Calculated properties

| formula | system | functional | remark | initial-state Ga 1s binding energy relative to the average for gallium in the defect-free film [eV] | defect-induced initial-state shift in the Ga 1s binding energy of the same atom [eV] |
|---|---|---|---|---|---|
| amorphous InGaZnO4 quenched at 270 K/ps | Ga atom (bonded to 4 O and 1 H; to 4 O without the defect; 1.80 Å from the defect) at an O vacancy holding one H (charge +1; as H on metal; the missing O was bonded to 1 In and 2 Zn; nearest metals Zn at 1.8 Å, In at 2.2 Å, Zn at 2.3 Å, In at 2.8 Å and Ga at 3.1 Å) | r2SCAN | not checked against measurements; a learned potential made the glass; includes a lasting rearrangement of the glass; without the cell's charged background, about 0.2 eV higher per unit of positive charge; with the core hole its sign may differ | 0.32 | -0.01 |